We ran HSE06 hybrid DFT on NaAg7Ta4Nb4O24 (space group I4mm, tetragonal) and found that its calculated E_gap with SO coupling is 2.81 eV, its mass density is 7.59 g/cm³ and its formation energy ΔEcp relative to the most competing phases is 42 meV/atom.
We ran r2SCAN+U on CaNi7Ge12O32 (space group Cm) and found that its calculated E_gap with SO coupling is 3.04 eV.
We ran HSE06 hybrid DFT on Mg14CdZnO16 (space group P4/mmm) and found that its calculated E_gap with SO coupling is 4.55 eV, its mass density is 4.18 g/cm³ and its formation energy ΔEcp relative to the most competing phases is 38 meV/atom.
We ran HSEsol on TlAl31Ge16Te16 (space group P2) and found that its calculated E_gap with SO coupling is 1.37 eV, its mass density is 4.17 g/cm³ and its formation energy ΔEcp relative to the most competing phases is 11 meV/atom.